Simulation summary

Compound  Symmetry  Case  Functional  Remark  Result  measured
Hf2VAu  P4/mmm  -  r2SCAN  -  density of states within about 0.2 eV of the Fermi level 1.057 states/eV per atom; mean Fermi velocity 3.404 10⁵ m/s  -
ZnZrRuRh  F-43m  -  PBEsol  -  density of states within about 0.2 eV of the Fermi level 0.712 states/eV per atom; mean Fermi velocity 3.996 10⁵ m/s; shear modulus (Hill average) 73.53 GPa; Young's modulus (Hill average) 196.1 GPa; elastic constant C11 271.8 GPa; elastic constant C12 158.8 GPa  -
YCuNiP2  I-4m2  -  rSCAN  -  density of states within about 0.2 eV of the Fermi level 0.467 states/eV per atom  -
Li7Sb  P-6m2  on the lattice of Mg7Sb  r2SCAN  -  density of states within about 0.2 eV of the Fermi level 0.263 states/eV per atom  -
Sr2AgAl  Fm-3m  on the lattice of Sr2AgZn  PBEsol+SOC  -  density of states within about 0.2 eV of the Fermi level 0.794 states/eV per atom; mean Fermi velocity 4.227 10⁵ m/s  -
CrFe4Pd  F-43m  -  r2SCAN  -  density of states within about 0.2 eV of the Fermi level 0.679 states/eV per atom; spin polarisation near the Fermi level -33.35 %; largest spin moment on one atom 3.461 μB  -
ordered InAs0.25Sb0.75  P3m1  -  HSE06  -  density of states within about 0.2 eV of the Fermi level 0.022 states/eV per atom  -
Mo2Pb3Sb  Fmm2  -  AM05  -  density of states within about 0.2 eV of the Fermi level 0.659 states/eV per atom  -
Zr4ZnSnC2  P-6m2  -  r2SCAN+D3(BJ)+SOC  -  density of states within about 0.2 eV of the Fermi level 0.526 states/eV per atom  -
VNi3  I4/mmm  on the lattice of TaNi3  LDA  doubtful: the average over energy may be far from the value at the Fermi level itself, and can even change the other way  density of states within about 0.2 eV of the Fermi level 0.775 states/eV per atom  -
IrRu2  I4/mmm  -  HSE06  -  density of states within about 0.2 eV of the Fermi level 0.726 states/eV per atom; mean Fermi velocity 7.167 10⁵ m/s  -
MgLaCu2Al  I-4m2  -  vdW-DF3-opt2  -  density of states within about 0.2 eV of the Fermi level 0.814 states/eV per atom  -
FeAlGe  P4/nmm  +4.5% shear strain between [110] and [001]  r2SCAN  -  density of states within about 0.2 eV of the Fermi level 0.514 states/eV per atom; energy relative to the unstrained cell 6.484 meV/atom; shear stress 3.286 GPa  -
YC6  R-3m  on the lattice of CaC6  r2SCAN+SOC  -  density of states within about 0.2 eV of the Fermi level 0.217 states/eV per atom  -
ordered Cd0.5Zn0.5Au  P4/mmm  -  HSE06  -  density of states within about 0.2 eV of the Fermi level 0.218 states/eV per atom; mean Fermi velocity 14.10 10⁵ m/s  -
V3In  Pm-3n  -  LDA  -  density of states within about 0.2 eV of the Fermi level 1.999 states/eV per atom  -
In2Al2N3As  Cm  -  LDA  -  density of states within about 0.2 eV of the Fermi level 0.069 states/eV per atom  -
L12 ZrRh3  -  +1.2% biaxial strain in the (111) plane  r2SCAN-L  -  density of states within about 0.2 eV of the Fermi level 0.917 states/eV per atom; mean Fermi velocity 4.229 10⁵ m/s; energy relative to the unstrained cell 5.712 meV/atom; mean in-plane stress, positive in tension 5.053 GPa  -
Hf4Pd  I4/mmm  on the lattice of Ti4Pd  r2SCAN  -  density of states within about 0.2 eV of the Fermi level 0.745 states/eV per atom  -
CsCl-type MnPd  -  -  LDA  not the ground state  density of states within about 0.2 eV of the Fermi level 0.689 states/eV per atom; spin polarisation near the Fermi level -60.04 %; largest spin moment on one atom 3.678 μB  MnPd (CuAuI type, P4/mmm): ordered moment 4.4 μB (for Mn, 298 K, neutron diffraction)
NbTa2C2  R-3m  -  r2SCAN  -  density of states within about 0.2 eV of the Fermi level 0.300 states/eV per atom  -
ZrRuC  P-62m  -  r2SCAN  -  density of states within about 0.2 eV of the Fermi level 0.493 states/eV per atom  -
rock-salt CdO  -  +1.6% biaxial strain in the (001) plane, other dimensions held  TM  -  density of states within about 0.2 eV of the Fermi level 0.238 states/eV per atom; mean Fermi velocity 2.117 10⁵ m/s; energy relative to the unstrained cell 6.228 meV/atom; mean in-plane stress, positive in tension 4.800 GPa  -
InB3AsSb3  P3m1  -  LDA  -  density of states within about 0.2 eV of the Fermi level 0.264 states/eV per atom  -
Ag3BiTe4  I4/mmm  -  r2SCAN+SOC  -  density of states within about 0.2 eV of the Fermi level 0.556 states/eV per atom  -
Ba2Au2Sn  Immm  -  LDA (VWN)  -  density of states within about 0.2 eV of the Fermi level 0.366 states/eV per atom  -
ScAl2B6  P6/mmm  -  TM  -  density of states within about 0.2 eV of the Fermi level 0.178 states/eV per atom  -
HfZrO  P3m1  +2.4% shear strain between [0001] and [1-100]  OFR2  -  density of states within about 0.2 eV of the Fermi level 0.269 states/eV per atom; mean Fermi velocity 5.717 10⁵ m/s  -
Re3S2SeTe3  Cm  at 6 GPa  optB88-vdW  -  density of states within about 0.2 eV of the Fermi level 0.461 states/eV per atom  -
Y3AlO  Pm-3m  -  HSE06  -  density of states within about 0.2 eV of the Fermi level 0.413 states/eV per atom  -
AlB2-type WB2  P6/mmm  -  rev-vdW-DF2+SOC  -  density of states within about 0.2 eV of the Fermi level 0.464 states/eV per atom  -
BaAg2GaSn  Imm2  -  r2SCAN-L  -  density of states within about 0.2 eV of the Fermi level 0.442 states/eV per atom  -